PBEsol (partly with r2SCAN force constants) + T-matrix gives sodium at the zinc position in wurtzite zinc oxide (charge state -1) (remark: not checked against measurements; the defect's scattering is probably a little low; a charged defect's resonance can depend on the cell's size) a minimum resonant phonon-scattering frequency, sharp or broad, from the phase shifts δ(ω) of 5.0 THz.